crystal	symmetry	functional	remark	result
BC3N	R3m	r²SCAN	-	theoretical minimum direct energy gap 5.33 eV
TcTa4Ba3O15	No. 127	HSE	the magnetic order is undecided	magnetic moment per atom 0.0 Bohr magnetons per atom